| crystal | system | functional | remark | ΔE_diss(0 K) [eV] |
|---|---|---|---|---|
| gas-phase dissociation Cu(NH2)2⁺ (rearranged) → Cu(NH2) + NH2⁺ | - | ωB97M-V//ωB97X-D3(BJ) | not checked against measurements; the double hybrid and the other functionals disagree | 6.14 |
| the gas-phase dissociation P(OH)⁺ → P + OH⁺ | - | ωB97M-V//ωB97X-D3(BJ) | not checked against measurements | 8.52 |
| gas-phase reaction CoO⁻ → Co⁻ + O | - | ωB97M-V//ωB97X-D3(BJ) | not checked against measurements; unsure, as CCSD(T) disagrees; a ground state's spin is unsure | 4.58 |
| gas-phase bond cleavage in CrOCl3⁻ yielding CrCl3 + O⁻ | - | ωB97M-V//ωB97X-D3(BJ) | not checked against measurements; unsure, as CCSD(T) disagrees | 6.69 |
| gas-phase reaction Te(NCO)2⁻ → Te(NCO)⁻ + NCO | - | ωB97M-V//ωB97X-D3(BJ) | not checked against measurements | 2.64 |
| the gas-phase dissociation GeH2(OMe)⁻ → GeH2⁻ + OCH3 | - | ωB97M-V//ωB97X-D3(BJ) | not checked against measurements | 3.36 |
| HfCl3(NiPr2)⁺(g) → HfCl2(NiPr2)⁺(g, rearranged) + Cl(g) | - | ωB97M-V//ωB97X-D3(BJ) | not checked against measurements | 3.27 |
| CO elimination from gaseous Pt(CO)3⁺ yielding Pt(CO)2⁺ | - | ωB97M-V//ωB97X-D3(BJ) | not checked against measurements; far from the other functionals | 1.22 |
| gas-phase dissociation Ti(OtBu)3⁺ → Ti(OtBu)2 + OtBu⁺ (rearranged) | - | ωB97M-V//ωB97X-D3(BJ) | not checked against measurements | 4.20 |
| the gas-phase dissociation Mo(C4H6)(CO)3⁺ → Mo(CO)3 + 1,3-C4H6⁺ | ligand: butadiene | ωB97M-V//ωB97X-D3(BJ) | not checked against measurements | 3.91 |
| removal of one neutral bromine atom from gaseous SiHBr2⁻ to leave SiHBr⁻ | - | ωB97M-V//ωB97X-D3(BJ) | not checked against measurements | 3.91 |
| gas-phase dissociation MoCpBr⁻ → MoCp⁻ + Br | - | ωB97M-V//ωB97X-D3(BJ) | not checked against measurements | 4.67 |